Calculated properties

## Cr2OBr2 (space group Fddd)
r2SCAN+rVV10 results
largest altermagnetic splitting between spin-up and spin-down bands: 0.25 eV
avg. altermagnetic splitting ΔE_avg: 0.034 eV
energy of the lowest non-altermagnetic order relative to the lowest altermagnetic order: 62.3 meV per magnetic atom

## Mn3F7 (manganese fluoride) (space group Cc, no. 9)
r2SCAN+U results
largest altermagnetic splitting between spin-up and spin-down bands: 0.19 eV
avg. altermagnetic splitting ΔE_avg: 0.036 eV
energy of the lowest non-altermagnetic order relative to the lowest altermagnetic order: 7.5 meV per magnetic atom

## RbTaF5 (space group C2/c)
r2SCAN+rVV10 results
largest altermagnetic splitting between spin-up and spin-down bands: 0.01 eV
avg. altermagnetic splitting ΔE_avg: 0.004 eV
energy of the lowest non-altermagnetic order relative to the lowest altermagnetic order: 0.0 meV per magnetic atom

## Cu2O3 (copper oxide) (space group R-3c, no. 167)
r²SCAN results
largest altermagnetic splitting between spin-up and spin-down bands: 0.40 eV
avg. altermagnetic splitting ΔE_avg: 0.068 eV
energy of the lowest non-altermagnetic order relative to the lowest altermagnetic order: 23.6 meV per magnetic atom

## KOs2O5F (space group I4_1md, no. 109)
r2SCAN+rVV10 results
largest altermagnetic splitting between spin-up and spin-down bands: 0.41 eV
avg. altermagnetic splitting ΔE_avg: 0.089 eV
energy of the lowest non-altermagnetic order relative to the lowest altermagnetic order: 92.2 meV per magnetic atom

## Co2(PO4)F (space group I4_1/amd, no. 141)
r2SCAN+rVV10 results
largest altermagnetic splitting between spin-up and spin-down bands: 0.58 eV
avg. altermagnetic splitting ΔE_avg: 0.105 eV
energy of the lowest non-altermagnetic order relative to the lowest altermagnetic order: 5.4 meV per magnetic atom

## NaMn2HS2 (space group I4mm, no. 107)
r²SCAN results
largest altermagnetic splitting between spin-up and spin-down bands: 1.58 eV
avg. altermagnetic splitting ΔE_avg: 0.260 eV
energy of the lowest non-altermagnetic order relative to the lowest altermagnetic order: -0.1 meV per magnetic atom

## brownmillerite La2Co2O5
r2SCAN+U results
largest altermagnetic splitting between spin-up and spin-down bands: 0.12 eV
avg. altermagnetic splitting ΔE_avg: 0.020 eV
energy of the lowest non-altermagnetic order relative to the lowest altermagnetic order: 6.3 meV per magnetic atom

## Ni4CrCl10 (space group Pnnm)
r2SCAN+U+rVV10 results
largest altermagnetic splitting between spin-up and spin-down bands: 0.17 eV
avg. altermagnetic splitting ΔE_avg: 0.068 eV

## Y2NiFeO6 (yttrium nickel iron oxide) (space group P2_1/c, no. 14)
r²SCAN results
largest altermagnetic splitting between spin-up and spin-down bands: 0.31 eV
avg. altermagnetic splitting ΔE_avg: 0.054 eV
energy of the lowest non-altermagnetic order relative to the lowest altermagnetic order: 0.0 meV per magnetic atom

## LiAgCoF6 (lithium silver cobalt fluoride) (space group P4_2nm, no. 102)
r²SCAN results
largest altermagnetic splitting between spin-up and spin-down bands: 0.39 eV
avg. altermagnetic splitting ΔE_avg: 0.066 eV
energy of the lowest non-altermagnetic order relative to the lowest altermagnetic order: 4.7 meV per magnetic atom

## CuFeVS4 (copper iron vanadium sulfide) (space group P-42c, no. 112)
r²SCAN results
largest altermagnetic splitting between spin-up and spin-down bands: 0.38 eV
avg. altermagnetic splitting ΔE_avg: 0.096 eV
energy of the lowest non-altermagnetic order relative to the lowest altermagnetic order: 12.0 meV per magnetic atom

## CoMn2O4 (space group I41/amd)
r2SCAN+U results
largest altermagnetic splitting between spin-up and spin-down bands: 0.15 eV
avg. altermagnetic splitting ΔE_avg: 0.031 eV
energy of the lowest non-altermagnetic order relative to the lowest altermagnetic order: 0.3 meV per magnetic atom

## MnFeF5 (manganese iron fluoride) (space group C222_1, no. 20)
r2SCAN+U results
largest altermagnetic splitting between spin-up and spin-down bands: 0.22 eV
avg. altermagnetic splitting ΔE_avg: 0.082 eV
energy of the lowest non-altermagnetic order relative to the lowest altermagnetic order: 0.3 meV per magnetic atom

## BaCuF5 (space group C2/c)
r²SCAN results
largest altermagnetic splitting between spin-up and spin-down bands: 0.11 eV
avg. altermagnetic splitting ΔE_avg: 0.022 eV
energy of the lowest non-altermagnetic order relative to the lowest altermagnetic order: 0.3 meV per magnetic atom

## NaTiF4 (space group P21/c)
r2SCAN+rVV10 results
largest altermagnetic splitting between spin-up and spin-down bands: 0.01 eV
energy of the lowest non-altermagnetic order relative to the lowest altermagnetic order: 0.0 meV per magnetic atom

## rhombohedral FeF3 (space group R-3c, no. 167)
r2SCAN+U results
largest altermagnetic splitting between spin-up and spin-down bands: 0.14 eV
energy of the lowest non-altermagnetic order relative to the lowest altermagnetic order: 41.4 meV per magnetic atom

## rhombohedral BiFeO3 (space group R3c, no. 161)
r2SCAN+U results
largest altermagnetic splitting between spin-up and spin-down bands: 0.32 eV
avg. altermagnetic splitting ΔE_avg: 0.052 eV
energy of the lowest non-altermagnetic order relative to the lowest altermagnetic order: 58.6 meV per magnetic atom

## Ni2CrCl6 (space group Pnnm)
r2SCAN+U+rVV10 results
largest altermagnetic splitting between spin-up and spin-down bands: 0.17 eV
avg. altermagnetic splitting ΔE_avg: 0.064 eV
energy of the lowest non-altermagnetic order relative to the lowest altermagnetic order: 11.6 meV per magnetic atom

## MnFeO2(OH)2 (space group Cc)
r2SCAN+U results
largest altermagnetic splitting between spin-up and spin-down bands: 0.25 eV
avg. altermagnetic splitting ΔE_avg: 0.066 eV
energy of the lowest non-altermagnetic order relative to the lowest altermagnetic order: 2.7 meV per magnetic atom

## NaFeO2 (space group P41212)
r2SCAN+U results
largest altermagnetic splitting between spin-up and spin-down bands: 0.26 eV
avg. altermagnetic splitting ΔE_avg: 0.026 eV
energy of the lowest non-altermagnetic order relative to the lowest altermagnetic order: 131.5 meV per magnetic atom

## Cu2Pd3F10 (copper palladium fluoride) (space group P2_1/c, no. 14)
r²SCAN results
largest altermagnetic splitting between spin-up and spin-down bands: 0.16 eV
avg. altermagnetic splitting ΔE_avg: 0.032 eV
energy of the lowest non-altermagnetic order relative to the lowest altermagnetic order: 9.6 meV per magnetic atom

## FeCl2 (iron chloride) (space group Pnnm, no. 58)
r2SCAN+U results
largest altermagnetic splitting between spin-up and spin-down bands: 0.37 eV
avg. altermagnetic splitting ΔE_avg: 0.061 eV
energy of the lowest non-altermagnetic order relative to the lowest altermagnetic order: 13.5 meV per magnetic atom

## CoFeO(PO4) (space group C2/c, no. 15)
r2SCAN+rVV10 results
largest altermagnetic splitting between spin-up and spin-down bands: 0.42 eV
avg. altermagnetic splitting ΔE_avg: 0.084 eV